[r²SCAN] Fe2Ru4AlGe (R-3m): shear elastic modulus = 127 GPa, Young's modulus of elasticity = 324 GPa